Computed values

With DFT (r2SCAN), we obtain for Ca8Si19O40F12 (P1, #1) an energy of formation of -3.29 eV per atom.
Calculations on Pd2TeSe6 (R-3, #148) with DFT (LDA) yield an energy of formation of -0.23 eV per atom.
With r2SCAN+rVV10, we obtain for RbZn2Bi2 (P4/nmm, #129) an energy of formation of -0.21 eV per atom.
With DFT (r2SCAN), we obtain for BaSr2Au (R-3m, #166) an energy of formation of -0.40 eV per atom.